Simulation summary

crystal	symmetry	case	theory	remark	result
β-Si3N4(0001) surface with 6.0 NH2 and 6.0 NH groups per nm²	-	etch step (*N)SiF3 + NH3(g) → *NH + SiF3(NH2)(g) (NH3 breaking the last Si-N back bond; once the site has reacted with 2 HF), simulation cell with a 1.50 nm² cross-section parallel to the surface	RPBE//r2SCAN+rVV10	r2SCAN+rVV10 missed its lab check on barriers; a higher saddle may lie on the way; the by-product is still bonded; the saddle covers only a later part of the step; the saddle covers only part of the step	reverse activation energy from the adsorbed products 0.76 eV
amorphous SiO2 with 4.1 OH per nm²	-	reaction O-H* + Hf(NMe2)4 → O-Hf(NMe2)3* + HNMe2 (Hf(NMe2)4 = tetrakis(dimethylamido)hafnium) at a full inhibitor layer of bis(dimethylamino)dimethylsilane (bound by SiMe2(NMe2)2 + H* → SiC4H12N* + C2H7N; 2.1 per nm²), less one molecule per cell,, 1.45 nm² cell, gas at 10 Pa	transition-state theory on optB88-vdW//r2SCAN+rVV10	not checked against measurements; from a constrained structure, not a true saddle; one patch of a glass that a learned potential made; the reference layer relaxed to a lower form; the slab has a lower form; with estimated vibrations	Ea(from adsorbed state, 250 °C) in the Arrhenius rate law 0.21 eV; log10 k_fwd (k_fwd in s⁻¹, adsorbed reactant) at 250 °C 7.8; lg(k_rev/s⁻¹), T = 250 °C 0.9; lg of the reactive collision probability at the surface at 250 °C -1.5
the reaction CH3C(CH2)N* → CH3C(CH)N* + H* on Mo(111)	-	-	r2SCAN+rVV10//rev-vdW-DF2	not checked against measurements	reaction energy for separately adsorbed reactants and products -0.70 eV
bare Ru(0001)	-	reaction RuO4 → RuO3* + O* at a full inhibitor layer of N,N-dimethylaniline (bound by PhNMe2 → C8H10N* + ½ H2; 1.9 per nm²), less one molecule per cell,, 1.57 nm² cell	r2SCAN+rVV10	an unconfirmed saddle	Bader partial charge on the reacting O atom in the transition-state structure -0.96 e
perovskite-structured PbTiO3	-	(001) film at +3% biaxial strain, space group Pmc21, pseudocubic axes a ≤ b, single domain at 0 K and fixed strain	r2SCAN+rVV10 with PBEsol's Born charges and ε∞	this method missed its lab check; functionals give different space groups; the cell is polar, so this may be a frozen ferroelectric's response	out-of-plane differential permittivity averaged over fields from −1 to +1 MV/cm 90.9; field-induced polarization perpendicular to the film at 1 MV/cm 7.96 μC/cm²; out-of-plane energy storage density at 1 MV/cm 3.98 J/cm³
reduced-density amorphous InGaZnO4 (ρ = 5.24 g cm⁻³)	-	O atom (bonded to 2 In, 1 Ga and 1 Zn; 3.21 Å from the defect) at interstitial H (charge -1; as a hydroxyl; nearest metals Zn at 2.6 Å, In at 2.7 Å, In at 2.7 Å, Ga at 3.0 Å and Ga at 3.3 Å)	LAK on r2SCAN geometries	such values missed their lab check; a learned potential made the glass; metals trap two of the electrons, and in HSE06 such forms are almost never as stable as charge +1; includes a lasting rearrangement of the glass	oxygen-17 quadrupolar coupling C_Q 3.60 MHz
gas-phase unimolecular decomposition of the SiFBr2I cation to SiFBr2 + I⁺	-	-	ωB97M-V//ωB97X-D3(BJ)	not checked against measurements	energy of dissociation at 0 K 3.53 eV
ferroelectric orthorhombic hafnium oxide	-	oxygen divacancy, charge +1, spin 1/2, on the O site with 3 Hf at a mean 2.10 Å and the O site with 4 Hf at a mean 2.18 Å, about C1 symmetry, nucleus: Hf with 5 O at 2.01 to 2.20 Å, 3.92 Å from the atom with the most spin	r2SCAN on HSE06 geometries	hardly checked against measurements for such a metal; the electron may be partly the host's own; the orbital term is left out, and may be large; the isotropic part lacks core polarization	isotropic hyperfine coupling constant of ¹⁷⁷Hf -33.9 MHz; dipolar ¹⁷⁷Hf hyperfine coupling constant T (A∥ = a_iso + 2T) 6.37 MHz
gas-phase reaction SiCl3(NHEt) → SiHCl3 + HN=CHMe	-	-	ωB97M-V//PBE0-D3(BJ)	not checked against measurements	298 K reaction enthalpy 165.6 kJ mol⁻¹; ΔG (298 K, 1 bar) 119 kJ mol⁻¹; ΔG (500 K, 1 bar) 85 kJ mol⁻¹; ΔG (700 K, 1 bar) 52 kJ mol⁻¹
clean (100) surface of TiN	-	reaction Hf(NMe2)4 → C8H23HfN4* + H* (by C-H scission, on the surface's metal atoms; Hf(NMe2)4 = tetrakis(dimethylamido)hafnium), 1.16 nm² slab cell, gas phase at 10 Pa	transition-state theory on r2SCAN+rVV10	this method missed its lab check on sticking probabilities; crowded by its periodic images	Ea(from adsorbed state, 250 °C) in the Arrhenius rate law 0.82 eV; log10 of the forward prefactor in s⁻¹ at 250 °C, with the adsorbed state as the initial state 12.3; log10 k_fwd (k_fwd in s⁻¹, adsorbed reactant) at 250 °C 4.4; lg(k_rev/s⁻¹), T = 250 °C 5.1; lg of the reactive collision probability at the surface at 250 °C 0.0
brookite titanium dioxide	-	-	rev-vdW-DF2	-	energy change on transforming this structure into a P42/mnm polymorph 0.009 eV atom⁻¹; energy change on transforming this structure into a I41/amd polymorph 0.000 eV atom⁻¹; energy change on transforming this structure into a Pbcn polymorph 0.000 eV atom⁻¹
a-Si2N2O	-	one triplet O2 molecule	r2SCAN on r2SCAN+rVV10 geometries	not checked against measurements; a learned potential made the glass; the search can miss sites where the gas takes an electron or reacts	solution energy at the most stable site (relative to the free gas, negative if bound, median of 5 cells) 0.29 eV
MFM capacitor at V = 0 (film: Pca21 Hf0.5Zr0.5O2 (001), both electrodes: Mo (110))	-	8 cation planes thick, ordered alloy, bcc Mo strained to fit the film, abrupt single-domain model, polarization counted from cubic fluorite, with 1/2 O added and 1/2 H added for each outermost cation at its top interface, polarized away from the top interface, at the interface that the polarization points toward	r2SCAN+rVV10	not checked against measurements; the film reconstructed here	areal density of Zr(film)–Mo(electrode) contacts 13.9 per nm²; smallest interatomic separation between film-side Zr and electrode-side Mo 2.80 angstrom; ⟨d⟩ of Zr(film)–Mo(electrode) contacts 3.19 angstrom
tetragonal BaTiO3	P4mm	P on O's site, on the 1b site with 2 Ti neighbours at a mean 2.05 Å	HSE06	the perfect host is probably unstable at 0 K; a charge may not be stable; the host's gap is unsure; not checked against measurements	(3+/-) transition level above the valence band 2.59 eV; (3+/-) transition level below the conduction band 0.77 eV
OH-terminated amorphous Al2O3 (7.2 OH nm⁻²)	-	reaction O-H* + MoCl5 → O-MoCl4* + HCl at a full inhibitor layer of 1,2,4-triazole (bound by triazole + OH* → C2H2N3* + H2O; 2.7 per nm²), less one molecule per cell,, cell footprint 1.11 nm²	optB88-vdW//r2SCAN+rVV10	not checked against measurements; one patch of a glass that a learned potential made; the slab has a lower form	transition-state energy referenced to the reactants at infinite separation -1.31 eV; ETS − EIS, with the adsorbed state as initial state (IS) 0.53 eV; increase in TS energy caused by the inhibitor, relative to the uninhibited surface, each at its best site -0.08 eV; reaction energy to the adsorbed products, relative to the separated reactants -2.22 eV; E(separated products) − E(separated reactants) -1.67 eV
single gas-phase pair of neutral C and Cr atoms	-	lowest electronic state found, head-on collision, vs. center-of-mass energy	scalar-relativistic r2SCAN	not checked against measurements	r_min at 1000 eV 0.3306 angstrom; r_min at 3000 eV 0.2033 angstrom
wurtzite beryllium oxide	P6_3mc, hexagonal	Si incorporated on the Be sublattice, neutral, defect concentration 1 × 10²⁰ cm⁻³	HSE06 (partly with r2SCAN force constants) + T-matrix and Boltzmann transport	the same calculation in r2SCAN missed its lab check	mean phonon relaxation rate due to defect scattering at 3 THz 68 ns⁻¹; mean phonon relaxation rate due to defect scattering at 4 THz 83 ns⁻¹; mean phonon relaxation rate due to defect scattering at 6 THz 210 ns⁻¹; mean phonon relaxation rate due to defect scattering at 8 THz 170 ns⁻¹; mean phonon relaxation rate due to defect scattering at 12 THz 140 ns⁻¹; mean phonon relaxation rate due to defect scattering at 16 THz 150 ns⁻¹
MoPt	Pmma, orthorhombic	lattice parameters b < a < c	RPBE + Boltzmann transport with electron-phonon scattering	the same calculation in r2SCAN missed its lab check	ρa(295 K), phonon-limited 20.4 micro-ohm cm; b-axis phonon-limited resistivity at 295 K 18.3 micro-ohm cm; electron-phonon resistivity at 295 K along [001] 40.7 micro-ohm cm; 295 K lattice-scattering resistivity ρph (harmonic mean over the three principal axes) 23.4 micro-ohm cm; EMFP at 295 K (ρλ product / phonon-limited resistivity) 4.07 nm
OH⁻-induced splitting of Ga(OH)2(H2O)-AsH2 (GaAs model cluster) at its Ga–As bond under aqueous conditions	-	1 further explicit water, etchant at 1 mol/L, hydrolysis	ωB97M-V/SMD//B3LYP-D4	this method missed its lab check; in ωB97M-V/SMD it lies below a neighboring minimum, so is no barrier from that side; includes the metal's uptake of water; the metal may hold too few waters; with so few waters the separated reactants lie too high, so the etchant seems too reactive	ΔG of TS2 vs. separated reactants (H transfer, 25 °C) 5.8 kJ mol⁻¹
Ir(cyclo[CCH2CH2CHCHCH2CH2CH])Cp adsorbed on Ir(111)	-	-	RPBE//rev-vdW-DF2	the same calculation in rev-vdW-DF2 missed its lab check	formation energy relative to Ir(s), CH4(g) and H2(g) 15.64 eV
monoclinic (P21/c) ZrO2 with Gd on 6.25% of the cation sites, Si on 3.12% of the cation sites and compensating vacancies on 1.56% of the O sites	-	stress-free, one quasi-random Zr29Gd2SiO63 cell	r2SCAN+rVV10	-	effective coordination number of oxygen 3.2; mean interatomic distance from O to its bonded neighbors 2.110 angstrom
wurtzite AlN with Y on 33.3% of the cation sites	-	(0001) film at -2% biaxial strain, one quasi-random Al32Y16N48 cell	r2SCAN+rVV10	-	cell volume per cation 24.58 Å^3; lattice parameter ratio c/a 1.610; ū (cell-averaged internal parameter) 0.3832; σ∥ (mean in-plane stress, tensile positive) -5.2 GPa
Cl2 adsorbed on bare RuAl(110)	-	coverage 1.00 per nm², reacted: split into 2 × Cl (on Al and Ru), 1 Cl-Cl bond opened	rev-vdW-DF2	the same calculation in r2SCAN+rVV10 missed its lab check	E_ads for reactive adsorption from the gas phase (negative if exothermic) -4.66 eV
orthorhombic antimony selenide	-	As incorporated on the Sb sublattice, at the 4c position, 5 × Se at ⟨d⟩ = 2.84 Å	r2SCAN+rVV10 with HSE06 band edges	a charge may not be stable; a further charge may be stable	highest stable charge state 2 e; lower end of the stable charge-state range -2 e
the aqueous conversion of [TiBr(OH)3(H2O)2] (distorted octahedral, singlet) to [TiBr(OH)3(H2O)] (trigonal bipyramidal, singlet)	-	balanced by liquid water	LC-ωPBE-D3(BJ)/SMD//B3LYP-D4 with no outer waters	not checked against measurements	standard Gibbs energy change at 25 °C 7.3 kJ mol⁻¹
C adatom on the mixed Al/Rh-terminated RhAl(110) surface	-	1.3 C/nm², most stable site	rev-vdW-DF2	this method missed its lab check on pure metals	adsorption energy E_ads of C referenced to CH4(g) − 2 H2(g) (negative when exothermic) 3.01 eV
the reaction Ti(N(CH3)2)2Cl2* + AlH2* → Ti(N(CH3)2)2Cl* + AlH2Cl* on Al-terminated γ-TiAl(110)	-	-	harmonic transition-state theory on r2SCAN+rVV10//rev-vdW-DF2	the same calculation in rev-vdW-DF2 missed its lab check on barriers; a bond is so stretched that an adsorbate may be little more than its pieces; the slab's lower magnetic state isn't used	log10 of the reverse rate constant in s⁻¹ at 300 °C, per site at unit coverages 4.0
Pt in place of one Si atom in the top plane of the Si/Ti-terminated C54-TiSi2(131) surface	-	axes a < b < c	rev-vdW-DF2	-	z(Pt) − z(top atoms of clean surface) 0.28 angstrom; off-site relaxation distance of platinum 0.28 angstrom; Pt–Si nearest-neighbour distance 2.55 angstrom; Pt–Ti nearest-neighbour distance 2.60 angstrom; Bader charge of the platinum atom -1.15 e; maximum displacement of the host atoms 0.19 angstrom
the Ni adatom on Ni/Si-terminated δ-Ni2Si(001)	-	ideal cut, lowest-energy termination	r2SCAN + transition-state theory with r2SCAN vibrations	this method missed its lab check on pure metals' adatoms; this ideal face wouldn't be stable in equilibrium	log10 of the single-defect diffusivity in the [010] direction in cm² s⁻¹ at 300 °C -7.9
hydroxylated monoclinic ZrO2(-111) with terminal OH, bridging OH and H2O densities of 2.3, 2.3 and 2.3 nm⁻² respectively	-	band of the O-H stretch of hydrogen-bonded OH bonded to two Zr (3 modes per cell), cell covering 1.3 square nanometres	rev-vdW-DF2	such values missed their lab check in r2SCAN+rVV10	intensity-weighted mean harmonic frequency 3387 cm⁻¹
an isolated pair of neutral Ge and Tc atoms	-	lowest electronic state found, spin-unrestricted	scalar-relativistic r2SCAN	-	⟨S**2⟩ at r = 1.3 Å 1.09; ⟨S**2⟩ at r = 1.4 Å 1.14; ⟨S**2⟩ at r = 1.5 Å 1.27; ⟨S**2⟩ at r = 1.6 Å 3.79; ⟨S**2⟩ at r = 1.8 Å 3.84; ⟨S**2⟩ at r = 2 Å 3.98
Al0.83Sc0.17N in the flat-layer P6_3/mmc-type hexagonal structure (planarity imposed), 16.7% of cation sites occupied by La	-	unstressed, disorder represented by a single Al32Sc8La8N48 quasirandom cell	r2SCAN+rVV10	-	effective coordination number of aluminum 4.0; mean interatomic distance from Al to its bonded neighbors 1.956 angstrom; effective coordination number of lanthanum 4.6; mean interatomic distance from La to its bonded neighbors 2.365 angstrom; effective coordination number of scandium 4.4; mean interatomic distance from Sc to its bonded neighbors 2.115 angstrom